DFT results

* ordered Sc0.5Ga0.5N (R-3m), lattice fixed to that of ScAlN2: mBJ harmonic average of the effective mass of holes over crystal directions 0.711 mₑ
* HfPbLa2O6 (R-3), under 3 GPa: PBE harmonic average of the effective mass of holes over crystal directions 0.889 mₑ
* ordered Cd0.75Zn0.25S0.5Se0.5 (Cmm2): PBEsol+SOC harmonic average of the effective mass of holes over crystal directions 0.207 mₑ
* Mg3AsH3 (Pm-3m): GLLB-SC harmonic average of the effective mass of holes over crystal directions 0.756 mₑ
* defect chalcopyrite Al2HgTe4: PBE harmonic average of the effective mass of holes over crystal directions 0.257 mₑ
* AlB3N4 (Amm2): r²SCAN (remark: doubtful) harmonic average of the effective mass of holes over crystal directions 1.341 mₑ
* HAlO2, two-dimensional crystal, in-plane uniaxial ε = +1.2%, ⊥ shortest lattice translation: PBE (remark: doubtful: the differences between the cells may be largely numerical noise or rounding) harmonic average of the effective mass of holes over crystal directions 0.765 mₑ
* ordered Ta1.5Nb0.5O5 (Pm): PBE harmonic average of the effective mass of holes over crystal directions 2.142 mₑ